At the HSE level, hexagonal Pt3Rh (P6_3/mmc, hexagonal) (remark: doubtful: it includes the strain energy of another functional's geometry) shows a formation energy per atom of 0.07 eV/atom.
At the HSE level, tetragonal BaHgIn3 (I-4m2, tetragonal) shows a formation energy per atom of -0.45 eV/atom.
At the r²SCAN level, orthorhombic RaMg2SeS2 (Immm, orthorhombic) shows a formation energy per atom of -1.84 eV/atom.
According to PET-MAD-S 1.6 (machine-learned potential), monoclinic Pb2CdSn3Te6 (C2/m, monoclinic) has a formation energy per atom of -0.38 eV/atom.
At the LDA level, monoclinic K2Li2ZrSe4 (C2/m, monoclinic) shows a formation energy per atom of -1.36 eV/atom.
At the GGA-PBEsol level, tetragonal Fe8In (I4/mmm, tetragonal) shows a formation energy per atom of 0.11 eV/atom.
At the BEEF-vdW level, hexagonal TiTaAlC (P6_3mc, hexagonal) shows a formation energy per atom of -0.68 eV/atom.
According to GGA-PBEsol, CsO2F2 (C2/m) has a formation energy per atom of -1.09 eV/atom.
According to MACE-MPA-0 (machine-learned potential), orthorhombic BaNiSnSb (Cmcm, orthorhombic) has a formation energy per atom of -0.58 eV/atom.
According to PET-MAD-S 1.6 (machine-learned potential), Cs2CdCl3I (I4mm) has a formation energy per atom of -1.84 eV/atom.
At the GGA-PBEsol level, Au5Al (Cmmm) shows a formation energy per atom of -0.17 eV/atom.
According to LDA, tetragonal Mn2Fe4Al3In3 (I4/mmm, tetragonal) (remark: doubtful: it includes the strain energy of another functional's geometry) has a formation energy per atom of 0.08 eV/atom.
At the GGA-PBEsol level, rhombohedral Rh4Bi4SeS3 (R3, rhombohedral) shows a formation energy per atom of -0.46 eV/atom.
At the GAM level, TiV2C2 (Immm) shows a formation energy per atom of -0.18 eV/atom.
According to rSCAN, cubic SnHg3S4 (P-43m, cubic) has a formation energy per atom of -0.17 eV/atom.
At the MS2 level, monoclinic AuAsSe (Cm, monoclinic) (remark: doubtful: it includes the strain energy of another functional's geometry) shows a formation energy per atom of 0.05 eV/atom.
According to GGA-PBEsol, cubic MgScAuCu (F-43m, cubic) has a formation energy per atom of -0.49 eV/atom.
At the BLYP level, trigonal Sc3InY2N6 (P3m1, trigonal) (remark: doubtful: it includes the strain energy of another functional's geometry) shows a formation energy per atom of -1.65 eV/atom.
According to optPBE-vdW, tetragonal Pt2AuCu3 (P4/mmm, tetragonal) has a formation energy per atom of -0.11 eV/atom.
At the WC level, orthorhombic Sn2Sb3As3 (Fmm2, orthorhombic) (remark: doubtful: it includes the strain energy of another functional's geometry) shows a formation energy per atom of 0.00 eV/atom.
According to HSE, orthorhombic In3AlSb2As2 (Pmm2, orthorhombic) has a formation energy per atom of -0.30 eV/atom.
According to RPA@PBEsol, antiperovskite Ni3InN (remark: doubtful: it includes the strain energy of another functional's geometry) has a formation energy per atom of -0.07 eV/atom.
According to r²SCAN, hexagonal CaCdPH (P6_3mc, hexagonal) has a formation energy per atom of -0.70 eV/atom.
According to HSE, trigonal RbTlS (P3m1, trigonal) has a formation energy per atom of -0.73 eV/atom.
At the AM05 level, triclinic BaCuAgSnS3Se (P1, triclinic) (remark: doubtful: it includes the strain energy of another functional's geometry) shows a formation energy per atom of -0.72 eV/atom.
According to HSE, monoclinic sodium nickel oxide (P2_1/c, monoclinic) has a formation energy per atom of -1.34 eV/atom.
At the AM05 level, BaCrSO (P21/m) (remark: doubtful: it includes the strain energy of another functional's geometry) shows a formation energy per atom of -1.72 eV/atom.
According to MACE-MPA-0 (machine-learned potential), tetragonal Li2BaS2 (I4/mmm, tetragonal) has a formation energy per atom of -1.61 eV/atom.
At the r²SCAN level, tetragonal cesium tin chloride (I4/mcm, tetragonal) shows a formation energy per atom of -1.64 eV/atom.
At the r²SCAN level, Ag4SnBi (F-43m) shows a formation energy per atom of 0.12 eV/atom.
At the r²SCAN level, HfSi (Fm-3m) shows a formation energy per atom of -0.60 eV/atom. When HfSi (Pnma) is measured, the formation enthalpy is -34 kcal/mol (298 K, listed as formation energy).
According to optPBE-vdW, CdYZn4 (P6/mmm) has a formation energy per atom of -0.27 eV/atom.